Calculated properties

* m-HfO₂, Nᵢ-Ti_Hf complex, charge +2, C1 symmetry, local vibrational mode: the 2nd highest of 2, an asymmetric O-N-O stretch: DFT-r2SCAN mode kinetic energy fraction on the defect N 0.61, squared amplitude of the normalised mass-weighted eigenvector on one O atom at a distance of 1.37 Å from the defect N 0.20, squared amplitude of the normalised mass-weighted eigenvector on one O atom at a distance of 1.36 Å from the defect N 0.13
* GaN, Nᵢ-Al_Ga complex, charge +1, Cs symmetry, local vibrational mode: the 3rd highest of 6: DFT-r2SCAN (remark: may lie within the host's longitudinal optical band) kinetic energy distribution (KED) fraction for the more strongly contributing of 2 N atoms located 1.86 Å from the defect Al 0.26, proportion of the vibrational mode's kinetic energy carried by an N neighbour 1.86 Å away from the Al of the defect (lesser share of 2 such neighbours) 0.24, mode kinetic energy fraction on the defect Al 0.19
* zinc-blende InP (F-43m), Cd on In's site next to P on In's site, charge +1, Cs symmetry, local vibrational mode: the 9th highest of 9 found about its light atoms, in a phonon gap: DFT-r2SCAN (remark: further local modes may be missing) mode KE fraction on one nearby Cd 0.03
* AlN, Va_N-B_Al complex, charge +2, Cs symmetry, local vibrational mode: the highest of 2: DFT-r2SCAN mode kinetic energy fraction on the defect B 0.58, fraction of the mode's kinetic energy on an N atom 1.53 Å from the defect's B (largest fraction among 3 such atoms) 0.13, mode kinetic energy fraction on N at 1.53 Å from the defect B atom (2nd highest value among 3 such neighbors) 0.09, proportion of the vibrational mode's kinetic energy carried by an N neighbour 1.53 Å away from the B of the defect (3rd greatest share of 3 such neighbours) 0.03, tilt of the defect B atom's oscillation direction away from the c-axis 81 °